We ran DFT (LDA) on C12H6N2O2S2 in P21/c and found that its theoretical lowest direct bandgap is 0.994 eV.
We ran PET-OMat-S (machine-learned potential) on Ge3N8Si3 in R3 and found that its lowest optical phonon frequency at Γ (imaginary shown as negative) is 168.9 cm-1.
We ran BEEF-vdW on Al2LaSi2 in P-3m1 and found that its mean density of states in a window of roughly ±0.2 eV centred on EF is 0.406 states/eV per atom.
When SnMoSeTe3 in P-6m2 is calculated with rev-vdW-DF2, the formation energy is -0.11 eV atom⁻¹.
We ran DFT-PBEsol on SrCuSe2 in Cmcm and found that its formation energy is -1.02 eV atom⁻¹.
We ran LDA+U on CrAsSe in Pca21 (spins parallel) and found that its net spin moment is 1.00 μB per atom.
When Ca2NbBiO6 in R3 is calculated with hybrid DFT (HSE06) (remark: doubtful: it includes the strain energy of another functional's geometry), the formation energy is -2.59 eV atom⁻¹.
When Ag3Co4 in I4/mmm (on the lattice of Ir4Ag3) is calculated with DFT-PBEsol, the mean density of states in a window of roughly ±0.2 eV centred on EF is 0.786 states/eV per atom, the spin polarization near EF is -58.47 % and the maximum spin magnetic moment on a single atom is 1.775 μB.
When Ir4Mn5 in I4/mmm (at 12 GPa) is calculated with DFT (r2SCAN) (remark: not the ground state), the mean density of states in a window of roughly ±0.2 eV centred on EF is 0.934 states/eV per atom, the spin polarization near EF is -18.36 % and the maximum spin magnetic moment on a single atom is 2.717 μB.
When Al5Ni4 in P-1 is calculated with MACE-MPA-0 (machine-learned potential) (remark: without LO-TO splitting), the ω_max(Γ) is 416 cm-1.
We ran optB86b-vdW on CdPb2S4Sn in R-3m (remark: doubtful: it includes the strain energy of another functional's geometry) and found that its formation energy is -0.63 eV atom⁻¹.
When VPd2Ge in I4/mmm is calculated with DFT-PBEsol (remark: not the ground state), the volume per atom is 14.1 A^3/atom.
When C5NTi6 in C2/m is calculated with AM05 (remark: doubtful: it includes the strain energy of another functional's geometry), the formation energy is -1.15 eV atom⁻¹.
We ran DFT-PBEsol on Ge3Ni2RhSc3 in Amm2 (+6.75% shear strain between [001] and [010]) and found that its mean density of states in a window of roughly ±0.2 eV centred on EF is 0.509 states/eV per atom, its energy relative to the unstrained structure is 17.31 meV/atom and its shear stress σs is 5.269 GPa.
We ran hybrid DFT (HSE06) on Ga2Sc in Cmcm and found that its theoretical energy band gap is 0.00 eV.
We ran GFN1-xTB (tight binding) on Pd8W in I4/mmm (remark: without LO-TO splitting) and found that its ω_max(Γ) is 187 cm-1.
We ran PET-OMat-S (machine-learned potential) on Ge2InTe3 in Immm and found that its volume per atom is 28.5 A^3/atom.
We ran hybrid DFT (HSE06) on CaB4O7 in Cmcm (+2.4% biaxial strain in the (001) plane) and found that its theoretical energy band gap is 8.48 eV.
We ran WC on MnNiZn6 in Fm-3m (remark: not the ground state) and found that its mean density of states in a window of roughly ±0.2 eV centred on EF is 0.495 states/eV per atom, its spin polarization near EF is -14.36 % and its maximum spin magnetic moment on a single atom is 2.386 μB.
We ran SevenNet-0 (machine-learned potential) on CuF8Mg2 in C2/m and found that its volume per atom is 11.4 A^3/atom.
When InKSe2 in R-3m (on the lattice of AgInSe2) is calculated with DFT-PBEsol, the Hill shear modulus is 30.67 GPa, the Hill-averaged Young's modulus is 83.30 GPa, the C11 is 142.7 GPa, the C12 is 74.34 GPa and the C13 is 88.57 GPa.
We ran PBE0 on AlHfInMgO6 in R3 and found that its theoretical lowest direct bandgap is 6.172 eV.
We ran DFT-PBEsol on CdHg4Se5 in I-4 and found that its formation energy is -0.27 eV atom⁻¹.
When CrIr3Ru2 in Amm2 (-0.5% uniaxial strain along [010]) is calculated with DFT (r2SCAN), the first-shell Ru bond distance (max.) is 2.738 Å and the mean strain normal to the load axis is 0.115 %.
We ran PBEsol0 on K2LiTiCl6 in P-3m1 and found that its net spin moment is 0.10 μB per atom.
We ran PBEsol+SOC on C4H14Cl2CoN2O6 in P21/c and found that its maximum spin magnetic moment on a single atom is 2.573 μB and its maximum absolute local orbital moment is 0.224 μB.
We ran rev-vdW-DF2 on SbSiTe3 in P1 and found that its mean density of states in a window of roughly ±0.4 eV centred on EF is 0.402 states/eV per atom and its energy relative to the Cm ordering with 33% unlike pairs is -1.006 meV/atom.
We ran rVV10 on C4H10N4O2 in P21/c (+3.6% shear strain between [010] and [001]) and found that its energy relative to the unstrained structure is 0.295 meV/atom and its shear stress σs is 0.324 GPa.
We ran r2SCAN+D3(BJ) on Sb2Te3 in P-3m1 (+2% uniaxial strain along [1-100]) and found that its theoretical energy band gap is 0.33 eV. When unstrained Sb2Te3 (tetradymite, R-3m) is measured, the band gap is 0.3 eV (298 K).
When Hf3Se7SnTe in P3m1 (+0.8% biaxial strain in the (0001) plane) is calculated with DFT (LDA) (remark: doubtful: the average over energy may be far from the value at the Fermi level itself, and can even change the other way), the mean density of states in a window of roughly ±0.4 eV centred on EF is 0.174 states/eV per atom.
When Ni2RhAl4 in R-3m is calculated with DFT (r2SCAN), the volume per atom is 13.5 A^3/atom.
We ran MACE-MPA-0 (machine-learned potential) on FePdNi in P-6m2 and found that its bulk modulus B is 161 GPa.